Calculated properties

Within r²SCAN+rVV10, the (110) surface of Mg2ScPd (space group F-43m) (4.7 Å film) is found to have a density of states within about 0.2 eV of the Fermi level of 1.046 states/eV per atom.
The point defect Mo_P (site 2 of 2) in CaP2N4 (space group Cc) (sublattice concentration 1/8) was studied in r2SCAN meta-GGA (remark: doubtful: two programs disagree under PBEsol), where its largest spin moment on one atom equals 0.467 μB.